First-principles data

| compound | system | theory | remark | result |
|---|---|---|---|---|
| amorphous indium-gallium oxide (1:5 In:Ga) | O atom (neighbours Ga at 1.80 Å (which has 4 O), Ga at 1.82 Å (3 O); 2.64 Å from the defect) at an O vacancy (charge 0; the missing O was bonded to 1 In and 2 Ga; nearest metals Ga at 1.3 Å, Ga at 1.8 Å, In at 2.4 Å, Ga at 3.3 Å and Ga at 3.6 Å) | r2SCAN meta-GGA | such values missed their lab check; a learned potential made the glass; the sign means little, as η is near 1 | quadrupole coupling C_Q of ¹⁷O 3.98 MHz; field-gradient asymmetry η 0.95 |
| amorphous gallium-zinc oxide (2:1 Ga:Zn) | O atom (bonded to 2 Ga and 1 Zn; 3.73 Å from the defect) at an O vacancy holding one H (charge -1; as H on metal; the missing O was bonded to 2 Ga and 2 Zn; nearest metals Ga at 1.6 Å, Ga at 2.1 Å, Zn at 2.4 Å, Zn at 3.3 Å and Zn at 3.4 Å) | r2SCAN meta-GGA | such values missed their lab check; a learned potential made the glass; metals trap two of the electrons; includes a lasting rearrangement of the glass | quadrupole coupling C_Q of ¹⁷O 4.62 MHz; field-gradient asymmetry η 0.29 |
| amorphous In-Ga-Zn oxide (In:Ga:Zn = 5:1:3) | O atom (bonded to 2 In and 2 Zn; to 3 In and 1 Zn without the defect; 3.35 Å from the defect) at an O vacancy with one H 3.7 Å away (charge +1; as H on metal; the missing O was bonded to 3 In and 1 Zn; the metals nearest to the vacant site are Zn at 1.6 Å, In at 2.1 Å, In at 2.6 Å, Zn at 3.0 Å and In at 3.0 Å) | r2SCAN meta-GGA | such values missed their lab check; a learned potential made the glass | quadrupole coupling C_Q of ¹⁷O 4.72 MHz; field-gradient asymmetry η 0.48 |
| amorphous In-Ga-Zn oxide (In:Ga:Zn = 10:1:1) | O atom (bonded to 2 In, 1 Ga and 1 Zn; 3.26 Å from the defect) at an O vacancy holding two H (charge +2; as one H on metal and a hydroxyl; the missing O was bonded to 3 In and 1 Ga; nearest metals Ga at 1.8 Å, In at 2.2 Å, In at 2.5 Å, In at 2.8 Å and In at 3.6 Å) | LAK on r2SCAN geometries | such values missed their lab check; a learned potential made the glass; includes a lasting rearrangement of the glass | quadrupole coupling C_Q of ¹⁷O 2.44 MHz |
| a-InGaZnO (In:Ga:Zn = 1:4:1) | O atom (bonded to 2 Ga and 1 Zn; 3.98 Å from the defect) at an O vacancy holding two H (charge 0; as two H on metals; the missing O was bonded to 1 In, 1 Ga and 1 Zn; nearest metals Ga at 1.7 Å, Zn at 2.1 Å, In at 2.3 Å, Ga at 3.3 Å and Ga at 3.7 Å) | r2SCAN meta-GGA | such values missed their lab check; a learned potential made the glass; the sign means little, as η is near 1 | quadrupole coupling C_Q of ¹⁷O 5.31 MHz; field-gradient asymmetry η 0.95 |
| amorphous gallium-zinc oxide (5:1 Ga:Zn) | O atom (bonded to 3 Ga; 2.68 Å from the defect) at an O vacancy (charge 0; the missing O was bonded to 3 Ga; nearest metals Ga at 1.4 Å, Ga at 1.6 Å, Ga at 2.6 Å, Ga at 3.3 Å and Ga at 3.3 Å) | LAK on r2SCAN geometries | such values missed their lab check; a learned potential made the glass; includes a lasting rearrangement of the glass | quadrupole coupling C_Q of ¹⁷O 3.97 MHz |
| amorphous gallium-zinc oxide (1:1 Ga:Zn) | O atom (bonded to 2 Ga and 1 Zn; 2.78 Å from the defect) at interstitial H (charge +1; as a hydroxyl; nearest metals Zn at 2.2 Å, Zn at 2.5 Å, Ga at 2.7 Å, Zn at 2.7 Å and Ga at 2.8 Å) | LAK on r2SCAN geometries | such values missed their lab check; a learned potential made the glass; includes a lasting rearrangement of the glass | quadrupole coupling C_Q of ¹⁷O 5.95 MHz |
| amorphous indium-gallium oxide (3:1 In:Ga) | O atom (bonded to 3 In and 1 Ga; 3.59 Å from the defect) at interstitial H (charge +1; as a hydroxyl; nearest metals In at 2.4 Å, In at 2.6 Å, In at 2.6 Å, In at 2.8 Å and In at 2.9 Å) | HSE06 on r2SCAN geometries | such values missed their lab check; a learned potential made the glass | quadrupole coupling C_Q of ¹⁷O 1.62 MHz |
| a-InGaZnO (In:Ga:Zn = 3:2:1) | O atom (bonded to 1 In and 2 Ga; 2.71 Å from the defect) at an O vacancy holding one H (charge +1; as H on metal; the missing O was bonded to 1 In and 2 Ga; nearest metals Ga at 1.7 Å, Ga at 2.1 Å, In at 2.5 Å, Ga at 3.0 Å and Zn at 3.6 Å) | HSE06 on r2SCAN geometries | such values missed their lab check; a learned potential made the glass; the sign means little, as η is near 1 | quadrupole coupling C_Q of ¹⁷O 4.70 MHz |
| amorphous indium-gallium oxide (2:1 In:Ga) | O atom (bonded to 3 In and 1 Ga; 3.62 Å from the defect) at interstitial H (charge +1; as a hydroxyl; nearest metals In at 2.4 Å, In at 2.4 Å, In at 2.7 Å, Ga at 2.7 Å and Ga at 2.9 Å) | HSE06 on r2SCAN geometries | such values missed their lab check; a learned potential made the glass | quadrupole coupling C_Q of ¹⁷O -3.49 MHz |
| amorphous In-Zn oxide (In:Zn = 1:3) | O atom (bonded to 1 In and 3 Zn; 2.49 Å from the defect) at an O vacancy holding one H (charge -1; as H on metal; the missing O was bonded to 2 In and 2 Zn; nearest metals Zn at 1.9 Å, In at 1.9 Å, Zn at 2.1 Å, In at 2.4 Å and Zn at 2.7 Å) | r2SCAN meta-GGA | such values missed their lab check; a learned potential made the glass; it may ionize in a larger cell; metals trap two of the electrons, and in HSE06 such forms are almost never as stable as charge +1; the sign means little, as η is near 1 | quadrupole coupling C_Q of ¹⁷O 1.04 MHz; field-gradient asymmetry η 0.90 |
| glassy Ga2O3 | O atom (bonded to 3 Ga; 2.60 Å from the defect) at an O vacancy holding two H (charge 0; as two H on metals; the missing O was bonded to 3 Ga; nearest metals Ga at 1.9 Å, Ga at 2.2 Å, Ga at 2.6 Å, Ga at 2.7 Å and Ga at 2.9 Å) | r2SCAN meta-GGA | such values missed their lab check; a learned potential made the glass | quadrupole coupling C_Q of ¹⁷O 5.98 MHz; field-gradient asymmetry η 0.21 |
| amorphous In-Ga oxide (In:Ga = 1:1) | O atom (bonded to 1 In and 2 Ga; to 2 In and 2 Ga without the defect; 2.55 Å from the defect) at an O vacancy with one H 3.3 Å away (charge -1; as H on metal; the missing O was bonded to 1 In and 2 Ga; the metals nearest to the vacant site are In at 1.5 Å, Ga at 1.7 Å, Ga at 2.7 Å, Ga at 3.5 Å and In at 3.7 Å) | r2SCAN meta-GGA | such values missed their lab check; a learned potential made the glass; metals trap two of the electrons, and in HSE06 such forms are almost never as stable as charge +1; the sign means little, as η is near 1 | quadrupole coupling C_Q of ¹⁷O -4.13 MHz; field-gradient asymmetry η 0.98 |
| a-InGaZnO (In:Ga:Zn = 2:1:3) | O atom (bonded to 2 In and 1 Zn at 1.97 to 2.15 Å), pristine, quenched model 4 | HSE06 on r2SCAN geometries | such values missed their lab check; a learned potential made the glass | quadrupole coupling C_Q of ¹⁷O 3.21 MHz |
| amorphous indium-zinc oxide (5:1 In:Zn) | O atom (bonded to 3 In and 1 Zn; 2.99 Å from the defect) at an O vacancy holding one H (charge +1; as H on metal; the missing O was bonded to 4 In; nearest metals In at 2.0 Å, In at 2.4 Å, In at 2.5 Å, In at 2.7 Å and Zn at 3.1 Å) | HSE06 on r2SCAN geometries | such values missed their lab check; a learned potential made the glass | quadrupole coupling C_Q of ¹⁷O 2.16 MHz |
| amorphous gallium-zinc oxide (1:2 Ga:Zn) | O atom (bonded to 1 Ga and 3 Zn at 1.94 to 2.06 Å), pristine, quenched model 3 | HSE06 on r2SCAN geometries | such values missed their lab check; a learned potential made the glass | quadrupole coupling C_Q of ¹⁷O -2.72 MHz |
| a-InGaZnO (In:Ga:Zn = 2:3:1) | O atom (bonded to 2 In and 2 Ga; 2.82 Å from the defect) at an O vacancy (charge 0; the missing O was bonded to 2 In and 2 Ga; nearest metals Ga at 1.6 Å, In at 1.8 Å, In at 2.5 Å, Ga at 2.8 Å and Zn at 2.9 Å) | HSE06 on r2SCAN geometries | such values missed their lab check; a learned potential made the glass | quadrupole coupling C_Q of ¹⁷O -3.01 MHz |
| glassy InGaZnO4 | O atom (bonded to 1 In, 1 Ga and 3 Zn; 2.65 Å from the defect) at an O vacancy holding one H (charge -1; as H on metal; the missing O was bonded to 1 Ga and 3 Zn; nearest metals Zn at 1.6 Å, Zn at 1.8 Å, Ga at 1.9 Å, Zn at 2.0 Å and In at 3.4 Å) | HSE06 on r2SCAN geometries | such values missed their lab check; a learned potential made the glass; metals trap two of the electrons, and in HSE06 such forms are almost never as stable as charge +1 | quadrupole coupling C_Q of ¹⁷O -2.33 MHz |
| amorphous indium-zinc oxide (1:2 In:Zn) | O atom (bonded to 1 In and 3 Zn; 3.50 Å from the defect) at an O vacancy (charge +2; the missing O was bonded to 5 Zn; nearest metals Zn at 2.0 Å, Zn at 2.1 Å, Zn at 2.1 Å, Zn at 2.5 Å and Zn at 2.5 Å) | LAK on r2SCAN geometries | such values missed their lab check; a learned potential made the glass; includes a lasting rearrangement of the glass | quadrupole coupling C_Q of ¹⁷O 1.67 MHz |
| amorphous In-Ga-Zn oxide (In:Ga:Zn = 1:1:2) | O atom (bonded to 2 Ga and 2 Zn; to 2 Ga and 1 Zn without the defect; 3.01 Å from the defect) at an O vacancy (charge 0; the missing O was bonded to 2 In and 1 Ga; nearest metals Ga at 1.5 Å, In at 1.7 Å, In at 2.2 Å, Ga at 3.3 Å and Ga at 3.5 Å) | LAK on r2SCAN geometries | such values missed their lab check; a learned potential made the glass | quadrupole coupling C_Q of ¹⁷O 2.94 MHz |
| a-InGaZnO (In:Ga:Zn = 3:1:1) | O atom (bonded to 1 In and 3 Ga; 2.41 Å from the defect) at an O vacancy (charge +2; the missing O was bonded to 1 In and 2 Ga; nearest metals Ga at 2.1 Å, Ga at 2.2 Å, In at 2.8 Å, In at 3.4 Å and In at 3.5 Å) | HSE06 on r2SCAN geometries | such values missed their lab check; a learned potential made the glass | quadrupole coupling C_Q of ¹⁷O -3.37 MHz |
| amorphous gallium-zinc oxide (1:5 Ga:Zn) | O atom (bonded to 1 Ga and 3 Zn; 2.68 Å from the defect) at an O vacancy holding two H (charge 0; as two H on metals; the missing O was bonded to 2 Ga and 1 Zn; nearest metals Ga at 1.8 Å, Zn at 2.0 Å, Ga at 2.8 Å, Zn at 3.2 Å and Zn at 3.3 Å) | LAK on r2SCAN geometries | such values missed their lab check; a learned potential made the glass; includes a lasting rearrangement of the glass | quadrupole coupling C_Q of ¹⁷O 3.25 MHz |
| amorphous In-Ga-Zn oxide (In:Ga:Zn = 2:1:2) | O atom (bonded to 2 In and 2 Zn at 1.96 to 2.15 Å), defect-free, quenched sample 7 | r2SCAN meta-GGA | such values missed their lab check; a learned potential made the glass | quadrupole coupling C_Q of ¹⁷O -1.71 MHz; field-gradient asymmetry η 0.41 |
| amorphous indium-gallium oxide (1:2 In:Ga) | O atom (bonded to 1 In and 2 Ga; 3.64 Å from the defect) at interstitial H (charge -1; as a hydroxyl; nearest metals Ga at 2.5 Å, Ga at 2.5 Å, Ga at 2.5 Å, Ga at 2.6 Å and In at 2.8 Å) | HSE06 on r2SCAN geometries | such values missed their lab check; a learned potential made the glass; metals trap two of the electrons, and in HSE06 such forms are almost never as stable as charge +1; includes a lasting rearrangement of the glass | quadrupole coupling C_Q of ¹⁷O 4.45 MHz |